{"formula": "ordered Zn0.75Hg0.25S", "sg": "P-43m, cubic", "xc": "PET-OMat-S (machine-learned potential)", "ΔE_mix vs. F-43m HgS and F-43m ZnS [meV/atom]": 17.48}
{"formula": "ordered Zn0.5Hg0.5S", "sg": "P-4m2, tetragonal", "xc": "PBEsol", "ΔE_mix vs. F-43m HgS and F-43m ZnS [meV/atom]": 18.54}